We ran HSE06 on orthorhombic ScTaO4 (space group Pmn21, no. 31) and found that its calculated widest gap near the Fermi level is 5.820 eV and its calculated gap between filled and empty levels is 5.820 eV.
When rhombohedral Sc2In2TeSe3 (space group R3m, no. 160) is calculated with MACE-MPA-0 (machine-learned potential), the elastic constant C44 is 11.85 GPa, the highest zone-centre vibration of the computed cell is 243.5 cm⁻¹, the energy of mixing from ScInTe2 and ScInSe2 in the R3m structure is 4.382 meV/atom, the Poisson's ratio (Hill average) is 0.264, the longitudinal speed of sound in a polycrystal is 3.195 km/s and the transverse speed of sound in a polycrystal is 1.808 km/s.
When orthorhombic RhPtGe2(010) (space group Pmn21, no. 31) (film thickness 11.1 Å) is calculated with r2SCAN+SOC (remark: doubtful: it includes the strain energy of another functional's geometry), the surface energy is 2.03 J/m2.
We ran PBEsol+DMFT on Cr4AgZnTe4Se4 (space group Imm2) and found that its largest lasting moment of a d shell in the paramagnet is 3.357 μB and its largest instantaneous moment of a d shell is 3.561 μB.
We ran mBEEF on Au2InSn3 (space group P-6m2) and found that its density of states within about 0.4 eV of the Fermi level is 0.433 states/eV per atom.
We ran HSE12s on tetragonal Rb2FeH4 (space group I4/mmm, no. 139) and found that its largest spin moment on one atom is 2.127 μB.
When a neutral hafnium vacancy defect (Vac_Hf) in orthorhombic CuBiHfS4 (space group Imma, no. 74) (relative to the pure elements, supercell of 28 atoms) is calculated with PBEsol (remark: doubtful), the formation energy is 7.10 eV.
When hexagonal Mo3VTe8 (space group P-6m2, no. 187) is calculated with B3LYP, the calculated widest gap near the Fermi level is 0.973 eV, the calculated gap between filled and empty levels is 0.973 eV and the largest spin moment on one atom is 1.362 μB.
When Hf substituting for Yb (3-fold site) in Yb5Cu2Cd (space group Fmmm) (1 in 20) is calculated with HSE06 (remark: doubtful: it includes the strain energy of another functional's geometry), the substitution energy is 1.59 eV.
When neutral germanium on the tin site (Ge_Sn) (site 2 of 2) in triclinic Sn3Ge2Se10 (space group P-1, no. 2) (relative to the pure elements, supercell of 30 atoms) is calculated with r2SCAN+D3(BJ), the formation energy is 0.93 eV.
We ran r2SCAN on a zinc atom occupying a scandium lattice site (Zn_Sc) (site 1 of 2) in rhombohedral Y3ScO6 (space group R-3, no. 148) (1 out of 4) and found that its substitution energy is 7.72 eV.
We ran HSE06 on an aluminum atom occupying a zinc lattice site (Al_Zn) (site 3 of 3) in rhombohedral HgZn3Te4 (space group R3m, no. 160) (8.33% Al doping) and found that its calculated widest gap near the Fermi level is 1.040 eV and its calculated gap between filled and empty levels is 0.000 eV.
When orthorhombic K4AgAu3C8 (space group Fmmm, no. 69) is calculated with HSE06, the volume is 26.1 Å³/atom.
We ran HSE06 on a fluorine atom occupying an oxygen lattice site (F_O) in monoclinic K4IrO4 (space group C2/m, no. 12) (1 out of 16) (remark: doubtful) and found that its calculated widest gap near the Fermi level is 1.946 eV, its calculated gap between filled and empty levels is 1.946 eV and its net spin moment of the cell is 11 μB.
When a neutral selenium vacancy defect (Vac_Se) in rhombohedral Pd3Se2 (space group R32, no. 155) (simulation box of 45 atoms) is calculated with r2SCAN+SOC, the density of states within about 0.4 eV of the Fermi level is 0.457 states/eV per atom.
We ran r2SCAN+D3(BJ) on rhombohedral Sc2SnN(11-20) (space group R-3m, no. 166) (film thickness 8.2 Å) and found that its surface energy is 1.76 J/m2.